Simulation summary

adsorbate-free CoSi2(111) cut to expose an intact Si-Co-Si sandwich layer, Ru atom (bonded to 4 O, and to Co of the surface) of intact adsorbed RuO4, adsorbed at an areal density of 0.91/nm² by PBEsol ΔSCF on r2SCAN+rVV10 geometries (remark: its lab check passed, but had no case like this; partly dissociated, with a bond stretched by over 18%; may be in another magnetic state; its calibration, in a metal, may not carry over; at best metastable, as a reacted form is lower; a bond of the surface opens; less sure for a transition metal in a compound) -> Ru 3d5/2 core-level binding energy (CLBE, Fermi-level reference, aligned to one measured peak) 280.01 eV
titanium diboride (TiB2) (No. 191), zirconium diffusion via vacancies, substituting for Ti, as a complex with a vacant Ti site by PBEsol on r2SCAN geometries (remark: the same calculation in r2SCAN missed its lab check; may not be converged with the cell's size) -> activation energy of diffusion at a fixed vacancy concentration 6.45 eV
oxygen vacancy with added hydrogen near the interface between HfO2 and (001) germanium, a-HfO2, 0.4 Å from interface 1 = upper Ge(001) surface in contact with HfO2 by TASK (remark: one site in one model; shallow levels aren't counted; the passivant doesn't stay bonded at the defect; includes a wider rearrangement of the stack) -> charge state of lowest formation energy with E_F at the germanium valence band edge 3 e, stable defect charge at the n-type limit of the Ge gap (E_F = E_CBM) -1 e
reaction Ir(CH2CHCH2)(CO)3(g) + 3/4 N2H4(g) → Ir(s) + 3/2 C2H4(g) + 3 CO(g) + H2(g) + 3/4 N2(g) by optB88-vdW//rev-vdW-DF2 (remark: this method missed its lab check, putting depositions too far uphill) -> electronic contribution to the reaction energy 1.73 eV, ΔG at 200 °C with each gas at 1 bar -1.74 eV, ΔG at 300 °C with each gas at 1 bar -2.36 eV, ΔG at 400 °C with each gas at 1 bar -2.97 eV
ZnO in the P63mc structure containing 5.9×10²⁰ bromine impurities per cubic centimeter on 1.39% of the oxygen lattice positions, neutral dopants on a regular lattice, r2SCAN cell of the dopant-free crystal, SOC off by LAK on r2SCAN geometries (remark: the same calculation in HSE06 missed its lab check) -> optical effective mass for E ∥ c (pure host, rigid bands, equal electron count) 0.389 mₑ, optical effective mass for E ⊥ c (pure host, rigid bands, equal electron count) 0.403 mₑ
wurtzite aluminum nitride (No. 186), oxygen-hydrogen pair (O_N–H_i), net spin moment: 0 μB for charge +2, 1 μB for charge +1, metastable defect configuration for charge +2 by DFT-HSE06 (remark: one charge is never the lowest (negative U); the pair isn't bound at some charges; the carrier changes its orbital on the way; one vibration describes it poorly; from an extrapolated curve; such barriers missed their lab check, and real ones can be far lower) -> ΔE_b for electron capture, q = +2 (classical, from potential energy curves along the configuration coordinate) 0.05 eV, ΔE_b for e⁻ capture (Marcus), initial charge state +2 0.07 eV, Marcus barrier for valence-band hole capture by the +1 charge state 0.00 eV
bilayer of SnSSe (Se-Sn-S from the bottom) on SnSSe (S-Sn-Se from the bottom) in AbC AbC stacking, bottom-up stacking notation, uppercase anions by rev-vdW-DF2 (remark: not checked against measurements; sensitive to the choice of valence shells) -> distance from the top atomic plane of the lower layer to the bottom atomic plane of the upper layer 3.008 Å
clean (10-10)-oriented InN surface, neutral Be atom on In's site, in-plane supercell area 1.61 nm² by RPBE//r2SCAN+rVV10 (remark: r2SCAN+rVV10 missed its lab check; may include the trapping of the dopant's carrier) -> E(top layer) − E(layer 6) -1.60 eV, segregation energy from the 6th to the 2nd atomic layer, negative if favorable -0.57 eV, energy change on moving the atom from the sixth layer to the third layer -0.26 eV, E_seg, 6th → 4th layer (negative if favorable) -0.01 eV